Calculated properties

r2SCAN+rVV10 predicts that the band of the Si-O stretch of OH bonded to Si (mixed with the motion of the slab's own bonds; 2 modes per cell) at the reacting site after the step O-MoCl4* + SiH4 → O-MoHCl3* + SiH3Cl (earlier: MoCl5 binds at O-H and loses Cl as HCl) on α-cristobalite SiO2(101) with 4.9 single silanols per nm² (1.6 nm² cell) (remark: such values missed their lab check in r2SCAN+rVV10; noisy force constants; the product may have lower forms) has an intensity-weighted mean harmonic frequency of 959 cm⁻¹ and an ω$_{harm}$ (D in place of H) of 937 cm⁻¹.
PBEsol ΔSCF on r2SCAN+rVV10 geometries predicts that a surface O atom (bonded to H and Hf, and to Ti of the adsorbate; 0.1 Å above the adsorbate-free surface's top heavy atom) beside intact adsorbed TiF4 on monoclinic HfO$_{2}$($\bar{1}$11) hydroxylated to 2.3 bridged and 2.3 terminal OH groups/nm² (coverage 0.76 per nm²) (remark: its lab check passed, but had no case like this) has a binding energy E$_{b}$ of the oxygen 1s level with respect to the vacuum level of the surface without adsorbates (calibrated to one measured line) of 537.11 eV and a ΔBE(O 1s) vs. the substrate peak of 1.77 eV.
r2SCAN+rVV10 gives the band of the O-H stretch of weakly hydrogen-bonded OH bonded to Al (one mode per cell) at the reacting site after the step O-H* + HfCl4 → O-HfCl3* + HCl on hydroxylated α-Al2O3(1-102), with 4.1 terminal OH and 4.1 bridging OH per nm² (1.2 nm² cell) (remark: the product may have lower forms) a d$_{avg}$ of the bonds involved in the stretching mode of 0.959 Å, a Cartesian spring constant between the bonded atoms along the internuclear axis of 50.3 eV/Å² and a hydrogen-bonded H···Cl separation of 2.49 Å.
HSE06 hybrid DFT predicts that an interstitial aluminum atom (Al$_\text{i}$) in rock-salt PbSe (remark: a further charge may be stable; a lower state may be missing; this method missed its lab check) has a highest stable charge q of 3 e and a lowest charge state that is stable of 0.00 e.
PBEsol ΔSCF on r2SCAN+rVV10 geometries predicts that a Cu atom (in C5H7CuO2; bonded to 2 O, and to 2 Si of the surface) of the adsorbed product of the step Si-H* + Cu(acac)2 → Si-Cu(acac)* + Hacac on H/Si(100)-(2×1) (1 ML, one H per dimer atom) (coverage 0.85 per nm²) (remark: its lab check passed, but had no case like this; its calibration, in a metal, may not carry over; the product may have lower forms; less sure for a transition metal in a compound) has a binding energy E$_{b}$ of the copper 2p3/2 level with respect to the vacuum level of the surface without adsorbates (calibrated to one measured line) of 937.43 eV.
PBEsol on HSE06 geometries predicts that the vacancy-lanthanum pair (Va$_\text{O}$–La$_\text{Zr}$) in monoclinic O$_{2}$Zr (No. 14) (charge 0, spin 1/2, on the O site with 3 Zr at a mean 2.09 Å, about C1 symmetry, nucleus: O with 4 Zr at 2.15 to 2.33 Å, 2.15 Å from the atom with the most spin) has an isotropic ¹⁷O HFCC of -6.84 MHz, an anisotropic ¹⁷O hyperfine coupling constant b (A∥ = a + 2b) of -4.02 MHz, a ¹⁷O quadrupolar coupling constant C$_{Q}$ of 0.52 MHz and a spin density integrated over the atom's Voronoi cell of 0.073 electrons.
ωB97M-V/SMD//B3LYP-D4 with 12 explicit outer waters and a learned potential's vibrations gives the aqueous conversion of [Cd(C2H8N2)2(H2O)2]²⁺ (octahedral, singlet, ligand bound by 4 amine N) to [Cd(C2H8N2)2(H2O)]²⁺ (square pyramidal, singlet, ligand bound by 4 amine N) (balanced by liquid water; ligand, in any protonation state: ethylenediamine) (remark: not checked against measurements; unsure by about 10 kJ/mol) a standard free energy change ΔG° at 25 °C of 7.0 kJ/mol.
r2SCAN+rVV10 on rev-vdW-DF2 geometries predicts that an ordered monolayer of the phosphonic acid C12H27O3P (R-PO(OH)2 → RPO3H* + ½ H2, R = dodecyl) on clean Cu(110) single-crystal surface (3.19 molecules per nm², 2 per cell) (remark: this kind of calculation missed its lab check; such changes were mostly too negative; a thicker slab binds a little more weakly) has a work function difference (coated minus uncoated) of -1.12 eV.
HSE06 hybrid DFT predicts that Ga on Hf's site next to W on Hf's site in HfZrO4 (Pc) (polar orthorhombic phase, Hf and Zr in alternate (001) planes, charge -1, spin 1, about C1 symmetry, nucleus: Zr with 7 O at 2.02 to 2.31 Å, 3.41 Å from the atom with the most spin) has a spin density integrated over the atom's Voronoi cell of 0.005 electrons, a s-projected spin magnetization within the atom's PAW sphere of 0.002 electrons and a d-projected spin magnetization within the atom's PAW sphere of 0.004 electrons.
rev-vdW-DF2//r2SCAN+rVV10 predicts that the etch step *PH + HBr(g) → Br (on 1 Ga) + *PH-H (HBr splitting its H-Br bond; once the site has reacted with 1 HBr) on clean GaP(110) surface (1.25 nm² cell) (remark: not checked against measurements) has a reaction energy from the separated reactants to the product of -0.59 eV.
r2SCAN+rVV10 predicts that the reaction AlCl3(g) → AlCl2* + Cl* (dissociative adsorption; AlCl2 goes to the N atom and Cl to the Al atom) at two bonded surface atoms (bare Al and bare N) on bare AlN(11$\bar{2}$0) (1.07 nm² cell) (remark: this method missed its lab check on barriers) has an activation energy E$_{a}$ measured from the adsorbed state of 3.01 eV, a saddle-point energy relative to the reactant asymptote of -0.87 eV and a reverse energy barrier starting from an intermediate of 2.94 eV.
RPBE gives Re migration along the Σ9 (221)[1$\bar{1}$0] symmetrical tilt grain boundary in fcc Ir (remark: the same calculation in r2SCAN missed its lab check; not relaxed in its magnetic state) an E$_{segr}$ vs the solute in its ground-state site in bulk Ir (<0 = bound) of -0.13 eV.